First-principles data

When the (11-20) surface of AlB2-type TaB2 (P6/mmm) (4.6 Å film) is calculated with r2SCAN (remark: doubtful), the workfunction is 5.19 eV. As measured, TaB2 (P6/mmm) has a work function of 4.09 eV (298 K).